DFT results

When HgCd<sub>3</sub>Se<sub>2</sub>S<sub>2</sub> (space group Amm2, No. 38) is calculated with MS2, the cell volume per atom is 27.2 Å³ per atom.

When a neutral Ta vacancy (site 2 of 2) in HfTa3C4 (space group Cmmm) (32-atom cell) is calculated with DFT (r2SCAN), the D(E) averaged from about 0.4 eV below to about 0.4 eV above E<sub>F</sub> is 0.228 states/eV per atom.